DFT results

Q: What does r2SCAN+rVV10 give for antipolar orthorhombic (Pbca) ZrO2 doped with 9.38 cat.% Cd, charge-compensated by oxygen vacancies on 4.69% of the O sites (stress-free, one quasi-random Zr29Cd3O61 cell)?
A: The mean net Bader charge of Cd is 1.33 e, the mean net Bader charge of Zr is 2.68 e and the mean net Bader charge of O is -1.34 e.